{"compound": "calcium fluoride (110) (Fm3̄m)/BiAlO₃(112̄0) (R3c) interface", "method": "r²SCAN+rVV10", "shortest interatomic distance across the interface [angstrom]": 2.23}
{"compound": "niobium nitride (101̄0) (P6̄m2)/NbRuSb(110) (F4̄3m) interface", "method": "r²SCAN+rVV10", "shortest interatomic distance across the interface [angstrom]": 2.00, "interface dipole barrier [eV]": 1.49}
{"compound": "silver(111) (Fm3̄m)/gadolinium orthogallate (100) (Pnma) interface", "method": "r²SCAN+rVV10", "shortest interatomic distance across the interface [angstrom]": 2.30, "interface dipole barrier [eV]": 0.653}
{"compound": "platinum digermanide (010) (Pnnm)/magnesium oxide (100) (Fm3̄m) interface", "method": "r²SCAN+rVV10", "shortest interatomic distance across the interface [angstrom]": 2.20, "interface dipole barrier [eV]": 2.44}
{"compound": "zinc sulfide (111)A (F4̄3m)/La₂GeI₂(0001) (R3̄m) interface, fit 2", "method": "r²SCAN+rVV10", "shortest interatomic distance across the interface [angstrom]": 2.65}
{"compound": "lanthanum bismuthide (100) (Fm3̄m)/potassium oxide (110) (Fm3̄m) interface", "method": "r²SCAN+rVV10", "shortest interatomic distance across the interface [angstrom]": 2.17, "interface dipole barrier [eV]": 2.71}